Simulation summary

Na₂UNbO₆ in P4mm
functional: r²SCAN+U
U-projected spin moment magnitude from a calculation with spin-orbit coupling: 0.83 μB

TaVGa in Imma
functional: DFT-r2SCAN
V-projected spin moment magnitude from a calculation with spin-orbit coupling: 0.66 μB

UVSe3 in Pnma
functional: DFT-r2SCAN
U-projected spin moment magnitude from a calculation with spin-orbit coupling: 2.10 μB
V-projected spin moment magnitude from a calculation with spin-orbit coupling: 2.27 μB
total spin magnetic moment with spin-orbit coupling: 4.89 μB per formula unit

Mn₃Au₅ in P4/mmm
functional: DFT-r2SCAN
Mn-projected spin moment magnitude from a calculation with spin-orbit coupling: 4.17 μB

HfTiFe₄ in F-43m
functional: DFT-r2SCAN
Hf-projected spin moment magnitude from a calculation with spin-orbit coupling: 0.51 μB
Ti-projected spin moment magnitude from a calculation with spin-orbit coupling: 1.16 μB
Fe-projected spin moment magnitude from a calculation with spin-orbit coupling: 2.48 μB
total spin magnetic moment with spin-orbit coupling: 7.08 μB per formula unit

Bi₄NiS₇ in C2/m
functional: DFT-r2SCAN
Ni-projected spin moment magnitude from a calculation with spin-orbit coupling: 1.42 μB

TlFeTiS3 in P-1
functional: DFT-r2SCAN
Fe-projected spin moment magnitude from a calculation with spin-orbit coupling: 2.93 μB
Ti-projected spin moment magnitude from a calculation with spin-orbit coupling: 0.41 μB

TlNpTaO6 in Imma
functional: DFT-r2SCAN
Np-projected spin moment magnitude from a calculation with spin-orbit coupling: 0.94 μB